| compound | system | theory | remark | result |
|---|---|---|---|---|
| NH2/NH-terminated amorphous Si3N4 (4.3 NH2/nm², 4.3 NH/nm²) | bis(ethylcyclopentadienyl)ruthenium adsorbed on a full inhibitor layer of phenol (bound by phenol → C6H5O* + H*; 1.7 per nm²), cell footprint 1.16 nm² | transition-state theory on HSE06-D3(BJ)//r²SCAN+rVV10 | not checked against measurements; one patch of a glass that a learned potential made; the slab has a lower form; with estimated vibrations | Arrhenius activation energy for molecular desorption (250 °C) 1.09 eV; log10 of the molecular desorption rate constant in s⁻¹ at 150 °C 5.3; log10 of the molecular desorption rate constant in s⁻¹ at 250 °C 7.8; log10 of the molecular desorption rate constant in s⁻¹ at 350 °C 9.4 |
| TiN(100) (clean surface) | MoCl5 adsorbed on a full inhibitor layer of iodoethane (bound by EtI → C2H5* + I*; 1.7 per nm²), less one molecule per cell,, cell footprint 1.78 nm² | transition-state theory on optB88-vdW//r²SCAN+rVV10 | not checked against measurements; its electronic state is in doubt; the inhibitors move aside, over an unknown barrier; with estimated vibrations | Arrhenius activation energy for molecular desorption (400 °C) 5.58 eV; log10 of the molecular desorption rate constant in s⁻¹ at 250 °C -34.5; log10 of the molecular desorption rate constant in s⁻¹ at 400 °C -22.5; log10 of the molecular desorption rate constant in s⁻¹ at 550 °C -14.9 |
| bare Mo(110) slab | AlCl3 adsorbed on a full inhibitor layer of (dimethylamino)trimethylsilane (bound by SiMe3(NMe2) → SiC5H14N* + ½ H2; 2.0 per nm²), cell footprint 1.54 nm² | transition-state theory on optB88-vdW//r²SCAN+rVV10 | not checked against measurements; the inhibitors move aside, over an unknown barrier; with estimated vibrations | Arrhenius activation energy for molecular desorption (250 °C) 1.91 eV; log10 of the molecular desorption rate constant in s⁻¹ at 150 °C -5.8; log10 of the molecular desorption rate constant in s⁻¹ at 250 °C -1.5; log10 of the molecular desorption rate constant in s⁻¹ at 350 °C 1.5 |
| dried a-SiO2 substrate with strained Si exposed at the surface and free OH at 1.4 groups/nm² | tricarbonyl(trimethylenemethane)ruthenium adsorbed on a full inhibitor layer of (dimethylamino)trimethylsilane (bound by SiMe3(NMe2) → SiC3H9* + C2H6N*; 0.7 per nm²), cell footprint 1.45 nm² | transition-state theory on ωB97M-V//r²SCAN+rVV10 | not checked against measurements; one patch of a glass that a learned potential made; the slab has a lower form; with estimated vibrations | Arrhenius activation energy for molecular desorption (250 °C) 0.69 eV; log10 of the molecular desorption rate constant in s⁻¹ at 150 °C 9.3; log10 of the molecular desorption rate constant in s⁻¹ at 250 °C 10.9; log10 of the molecular desorption rate constant in s⁻¹ at 350 °C 12.0 |
| bare W(110) slab | MoF6 adsorbed on a full inhibitor layer of butanethiol (bound by BuSH → C4H9S* + ½ H2; 6.1 per nm²), less one molecule per cell,, cell footprint 1.48 nm² | transition-state theory on optB88-vdW//r²SCAN+rVV10 | not checked against measurements; the inhibitors move aside, over an unknown barrier; the reference layer relaxed to a lower form; with estimated vibrations | Arrhenius activation energy for molecular desorption (400 °C) 2.75 eV; log10 of the molecular desorption rate constant in s⁻¹ at 250 °C -10.0; log10 of the molecular desorption rate constant in s⁻¹ at 400 °C -4.0; log10 of the molecular desorption rate constant in s⁻¹ at 550 °C -0.3 |
| clean distorted cubic-phase TaN(100) | tetrakis(ethylmethylamido)hafnium adsorbed, cell footprint 1.54 nm² | transition-state theory on optB88-vdW//r²SCAN+rVV10 | not checked against measurements; a structure isn't fully relaxed; its electronic state is in doubt; the ideal slab's distortion is peculiar to this cell | Arrhenius activation energy for molecular desorption (250 °C) 3.32 eV; log10 of the molecular desorption rate constant in s⁻¹ at 150 °C -15.4; log10 of the molecular desorption rate constant in s⁻¹ at 250 °C -7.8; log10 of the molecular desorption rate constant in s⁻¹ at 350 °C -2.7; log10 of the molecular desorption rate constant in s⁻¹ at 450 °C 1.0 |
| bare Ru(0001) slab | H2O adsorbed on a full inhibitor layer of methanethiol (bound by MeSH → CH3S* + ½ H2; 6.3 per nm²), cell footprint 1.57 nm² | transition-state theory on rev-vdW-DF2//r²SCAN+rVV10 | r2SCAN+rVV10 missed its lab check on layers' densities and losses | Arrhenius activation energy for molecular desorption (250 °C) 0.36 eV; log10 of the molecular desorption rate constant in s⁻¹ at 150 °C 10.9; log10 of the molecular desorption rate constant in s⁻¹ at 250 °C 11.8; log10 of the molecular desorption rate constant in s⁻¹ at 350 °C 12.3; log10 of the molecular desorption rate constant in s⁻¹ at 450 °C 12.7 |
| bare Cu(111) slab | bis(N,N'-diisopropylacetamidinato)manganese adsorbed, cell footprint 1.48 nm² | transition-state theory on r²SCAN+rVV10 | crowded by its periodic images; the adsorbed molecule has a nearly broken bond | Arrhenius activation energy for molecular desorption (250 °C) 2.34 eV; log10 of the attempt frequency for molecular desorption in s⁻¹ at 250 °C 22.5; log10 of the molecular desorption rate constant in s⁻¹ at 150 °C -5.4; log10 of the molecular desorption rate constant in s⁻¹ at 250 °C -0.1; log10 of the molecular desorption rate constant in s⁻¹ at 350 °C 3.5; log10 of the molecular desorption rate constant in s⁻¹ at 450 °C 6.1 |
| amorphous MoO3 with 4.1 OH per nm² (a model of molybdenum's native oxide) | bis(ethylcyclopentadienyl)ruthenium adsorbed on a full inhibitor layer of ethanol (bound by EtOH + OH* → C2H5O* + H2O; 3.4 per nm²), less one molecule per cell,, 1.46 nm² cell | transition-state theory on rev-vdW-DF2//r²SCAN+rVV10 | not checked against measurements; one patch of a glass that a learned potential made; the adsorbed precursor is ionized, so this holds only at about one per cell; with estimated vibrations | Arrhenius activation energy for molecular desorption (250 °C) 0.65 eV; log10 of the molecular desorption rate constant in s⁻¹ at 150 °C 10.5; log10 of the molecular desorption rate constant in s⁻¹ at 250 °C 12.0; log10 of the molecular desorption rate constant in s⁻¹ at 350 °C 13.0 |
| disordered RuO2 layer on Ru(0001), with 3.8 OH per nm² (a model of ruthenium's native oxide) | bis(ethylcyclopentadienyl)ruthenium adsorbed on a full inhibitor layer of acetic acid (bound by AcOH + OH* → C2H3O2* + H2O; 3.8 per nm²), less one molecule per cell,, 1.57 nm² cell | transition-state theory on optB88-vdW//r²SCAN+rVV10 | not checked against measurements; a better pose may have been missed; its electronic state is in doubt; one patch of a glass that a learned potential made; the reference layer relaxed to a lower form; with estimated vibrations | Arrhenius activation energy for molecular desorption (250 °C) 1.01 eV; log10 of the molecular desorption rate constant in s⁻¹ at 150 °C 6.2; log10 of the molecular desorption rate constant in s⁻¹ at 250 °C 8.5; log10 of the molecular desorption rate constant in s⁻¹ at 350 °C 10.0 |
| NiAl(110) (clean surface) | MoOCl4 adsorbed, cell footprint 0.92 nm² | transition-state theory on rev-vdW-DF2//r²SCAN+rVV10 | not checked against measurements | Arrhenius activation energy for molecular desorption (250 °C) 2.68 eV; log10 of the molecular desorption rate constant in s⁻¹ at 150 °C -14.8; log10 of the molecular desorption rate constant in s⁻¹ at 250 °C -8.7; log10 of the molecular desorption rate constant in s⁻¹ at 350 °C -4.6; log10 of the molecular desorption rate constant in s⁻¹ at 450 °C -1.6 |
| amorphous Al2O3 with 7.2 F per nm² | MoCl5 adsorbed, 1.11 nm² cell | transition-state theory on optB88-vdW//r²SCAN+rVV10 | not checked against measurements; includes a rearrangement of the surface; one patch of a glass that a learned potential made; the adsorbed molecule has a nearly broken bond; the slab has a lower form | Arrhenius activation energy for molecular desorption (250 °C) 1.51 eV; log10 of the molecular desorption rate constant in s⁻¹ at 150 °C -0.2; log10 of the molecular desorption rate constant in s⁻¹ at 250 °C 3.2; log10 of the molecular desorption rate constant in s⁻¹ at 350 °C 5.5; log10 of the molecular desorption rate constant in s⁻¹ at 450 °C 7.2 |
| product state of O-H* + Ru(EtCp)(NC4H4) → O-Ru(EtCp)* + pyrrole on a-Ta2O5 at 4.7 OH nm⁻² | H2 adsorbed, cell footprint 1.27 nm² | transition-state theory on ωB97M-V//r²SCAN+rVV10 | not checked against measurements; one patch of a glass that a learned potential made; the slab has a lower form | Arrhenius activation energy for molecular desorption (250 °C) 0.35 eV; log10 of the molecular desorption rate constant in s⁻¹ at 150 °C 11.2; log10 of the molecular desorption rate constant in s⁻¹ at 250 °C 12.0; log10 of the molecular desorption rate constant in s⁻¹ at 350 °C 12.5; log10 of the molecular desorption rate constant in s⁻¹ at 450 °C 12.9 |
| amorphous HfO2 with 6.7 OH per 100 Å² of surface | HfCl4 adsorbed on a full inhibitor layer of butyl(dimethylamino)dimethylsilane (bound by SiMe2(nBu)(NMe2) + H* → SiC6H15* + C2H7N; 2.5 per nm²), less one molecule per cell,, cell footprint 1.19 nm² | transition-state theory on HSE06-D3(BJ)//r²SCAN+rVV10 | not checked against measurements; one patch of a glass that a learned potential made; with estimated vibrations | Arrhenius activation energy for molecular desorption (250 °C) 1.71 eV; log10 of the molecular desorption rate constant in s⁻¹ at 150 °C -2.9; log10 of the molecular desorption rate constant in s⁻¹ at 250 °C 1.1; log10 of the molecular desorption rate constant in s⁻¹ at 350 °C 3.7 |
| bare Rh(111) slab | MoCl5 adsorbed on a full inhibitor layer of (dimethylamino)trimethylsilane (bound by SiMe3(NMe2) → SiC5H14N* + ½ H2; 2.0 per nm²), less one molecule per cell,, cell footprint 0.99 nm² | transition-state theory on optB88-vdW//r²SCAN+rVV10 | not checked against measurements; its electronic state is in doubt; r2SCAN+rVV10's magnetism here may be an artefact; with estimated vibrations | Arrhenius activation energy for molecular desorption (400 °C) 3.70 eV; log10 of the molecular desorption rate constant in s⁻¹ at 250 °C -17.3; log10 of the molecular desorption rate constant in s⁻¹ at 400 °C -9.3; log10 of the molecular desorption rate constant in s⁻¹ at 550 °C -4.3 |
| clean (111) face of CoSi2 exposing a Si-Co-Si triple layer | MoO2Cl2 adsorbed on a full inhibitor layer of butanethiol (bound by BuSH → C4H9S* + H*; 3.6 per nm²), less one molecule per cell,, cell footprint 1.10 nm² | transition-state theory on rev-vdW-DF2//r²SCAN+rVV10 | not checked against measurements; with estimated vibrations | Arrhenius activation energy for molecular desorption (400 °C) 1.89 eV; log10 of the molecular desorption rate constant in s⁻¹ at 250 °C 1.1; log10 of the molecular desorption rate constant in s⁻¹ at 400 °C 5.1; log10 of the molecular desorption rate constant in s⁻¹ at 550 °C 7.7 |
| amorphous TiO2 with 4.1 OH per 100 Å² of surface | TiCl4 adsorbed on a full inhibitor layer of acetylacetone (enol) (bound by Hacac + OH* → C5H7O2* + H2O; 2.0 per nm²), cell footprint 1.46 nm² | transition-state theory on optB88-vdW//r²SCAN+rVV10 | not checked against measurements; one patch of a glass that a learned potential made; with estimated vibrations | Arrhenius activation energy for molecular desorption (250 °C) 1.21 eV; log10 of the molecular desorption rate constant in s⁻¹ at 150 °C 3.2; log10 of the molecular desorption rate constant in s⁻¹ at 250 °C 6.0; log10 of the molecular desorption rate constant in s⁻¹ at 350 °C 7.8 |
| Si(100)-(2×1) surface with one NH2 and one H per dimer and all NH2 groups aligned on one side of the row | RuO4 adsorbed, cell footprint 1.18 nm² | transition-state theory on optB88-vdW//r²SCAN+rVV10 | not checked against measurements; a lower, reacted state exists; an electron probably moves on adsorption | Arrhenius activation energy for molecular desorption (250 °C) 0.70 eV; log10 of the molecular desorption rate constant in s⁻¹ at 150 °C 6.3; log10 of the molecular desorption rate constant in s⁻¹ at 250 °C 7.9; log10 of the molecular desorption rate constant in s⁻¹ at 350 °C 9.0; log10 of the molecular desorption rate constant in s⁻¹ at 450 °C 9.7 |
| bare Pnma-NiSi(010) (b < a, c) | tetrakis(dimethylamido)hafnium adsorbed, cell footprint 1.13 nm² | transition-state theory on optB88-vdW//r²SCAN+rVV10 | not checked against measurements; crowded by its periodic images; the slab has a lower form | Arrhenius activation energy for molecular desorption (250 °C) 2.98 eV; log10 of the molecular desorption rate constant in s⁻¹ at 150 °C -11.0; log10 of the molecular desorption rate constant in s⁻¹ at 250 °C -4.2; log10 of the molecular desorption rate constant in s⁻¹ at 350 °C 0.4; log10 of the molecular desorption rate constant in s⁻¹ at 450 °C 3.7 |
| Si0.5Ge0.5(100) with Si–Ge dimers each carrying OH on the Si and H on the Ge, the OH alternating sides along the row | Mo(CO)6 adsorbed, cell footprint 1.22 nm² | transition-state theory on r²SCAN+rVV10 | not checked against measurements; one random arrangement of the alloy | Arrhenius activation energy for molecular desorption (250 °C) 0.51 eV; log10 of the attempt frequency for molecular desorption in s⁻¹ at 250 °C 17.0; log10 of the molecular desorption rate constant in s⁻¹ at 150 °C 10.9; log10 of the molecular desorption rate constant in s⁻¹ at 250 °C 12.1; log10 of the molecular desorption rate constant in s⁻¹ at 350 °C 12.8 |
| wurtzite CoO(0001) with 5.7 bridging OH per nm² (a model of cobalt's native oxide), carrying the product of MoOF4 → MoOF3* + F* | H2 adsorbed, cell footprint 1.40 nm² | transition-state theory on optB88-vdW//r²SCAN+rVV10 | not checked against measurements; the precursor's own reaction is doubtful; this method nearly closes the oxide's gap | Arrhenius activation energy for molecular desorption (250 °C) 0.02 eV; log10 of the molecular desorption rate constant in s⁻¹ at 150 °C 12.6; log10 of the molecular desorption rate constant in s⁻¹ at 250 °C 12.7; log10 of the molecular desorption rate constant in s⁻¹ at 350 °C 12.7; log10 of the molecular desorption rate constant in s⁻¹ at 450 °C 12.7 |